Simulation summary

According to optB88-vdW, Ba3In2O6 [I4/mmm] (-0.75% uniaxial strain along [100]) has a hole mass (harmonic mean over directions) of 1.008 m_e. According to r²SCAN+D3(BJ), SiCl3At [Pmn21, #31] (on the lattice of SiBr3At) (remark: doubtful) has a hole mass (harmonic mean over directions) of 3.136 m_e. According to N12, CdZrO3 [R-3c, #167] has a hole mass (harmonic mean over directions) of 2.327 m_e. At the r²SCAN+D4 level, Be2Zn3Se5 [R3m, #160] shows a hole mass (harmonic mean over directions) of 0.380 m_e.